Calculated properties

According to DFT (PBE), ordered In0.5Ga0.5Sb (No. 156) has a lowest optical-branch frequency at the BZ center (negative for an imaginary mode) of 32.84 cm^-1.
At the r²SCAN+D3(BJ) level, ordered NaAgSe0.5Te0.5 (No. 99) shows a lowest optical-branch frequency at the BZ center (negative for an imaginary mode) of 52.27 cm^-1.